DFT results

Q: What does HSE06 + SOC give for Cu3AsSe2S2 (C2)?
A: The intrinsic carrier concentration at 300 K is 1.5e+17 cm^-3, the intrinsic carrier concentration at 600 K is 4.9e+18 cm^-3 and the intrinsic carrier concentration at 900 K is 2.3e+19 cm^-3.